Simulation summary

crystal & symmetry & system & functional & remark & E_surf [J m⁻²] \\
\hline
Al1 B1 Cu2 Se4 & I4̄ & (100) facet, 8.1 Å slab & PBEsol & doubtful: the cells may differ in a second way, such as a distortion that only some of them made, so their differences needn't come from the stated change & 0.9 \\
P4 Sn3 & R3̄m & (112̄0) facet, 4.1 Å slab & HSE06 & doubtful: it includes the strain energy of another functional's geometry & 0.4 \\
Cd1 H1 Rb2 Sb1 & P2₁/m & (010) facet, 7.1 Å slab & HSE06 & - & 0.3 \\
Al2 Ga3 P4 Sb1 & Imm2 & (010) facet, 5.9 Å slab & PET-OMat-S (machine-learned potential) & - & 0.7 \\
Cu3 Ni4 Zn1 & I4/mmm & (100) facet, 9.9 Å slab & HSE06 & doubtful: it includes the strain energy of another functional's geometry & 1.7 \\
Ni1 Pt5 & Cmmm & (010) facet, 17.4 Å slab & MEAM (force field) & - & 2.1 \\
Ni4 Pd4 Rh1 & I4/mmm & (100) facet, 7.9 Å slab & PBEsol & - & 2.1 \\
TiAuAl & P-6m2 & (11-20) surface, 4.3 Å film & rev-vdW-DF2 & doubtful: it includes the strain energy of another functional's geometry & 1.7 \\
mitrofanovite Pt₃Te₄ & - & (112̄0) facet, 6.0 Å slab & r²SCAN & - & 0.9 \\
Bi2 Ca1 In3 & C2/c & (001) facet, 13.2 Å slab & HSE06 & doubtful: it includes the strain energy of another functional's geometry & 0.4 \\
Sn1 Ti2 V1 & P4/mmm & (110) facet, 11.7 Å slab & mBEEF & doubtful: it includes the strain energy of another functional's geometry & 1.7 \\
Al2 Sr1 Te4 & I422 & (100) facet, 16.4 Å slab & r²SCAN & - & 0.2 \\